Computed values

wurtzite AlN [P63mc, hexagonal], V_N-Zn_Al pair, charge +1, spin 1/2, about Cs symmetry, nucleus: N with 4 Al at 1.85 to 1.91 Å, 1.85 Å from the atom with the most spin, mean of 2 alike by r2SCAN on HSE06 geometries (remark: in a test radical the isotropic part was over 25% off the all-electron value) -> isotropic part of the nitrogen-14 hyperfine tensor 6.00 MHz, axial part b of the ¹⁴N hyperfine interaction (A∥ = a_iso + 2b) 1.67 MHz
wurtzite GaN [P63mc, hexagonal], Pb_Ga, charge 0, spin 1/2, about C3v symmetry, nucleus: N with 3 Ga at 1.92 Å and 1 Pb at 2.25 Å, with the most spin by DD-PBE0 on HSE06 geometries -> isotropic part of the nitrogen-14 hyperfine tensor 56.2 MHz, axial part b of the ¹⁴N hyperfine interaction (A∥ = a_iso + 2b) 9.70 MHz, ¹⁴N NQCC -0.07 MHz, spin density integrated over the atom's Voronoi cell 0.188 electrons